[mBEEF] NdIrInGa₄ (P4/mmm): total magnetic moment per atom = 0.47 μ_B/atom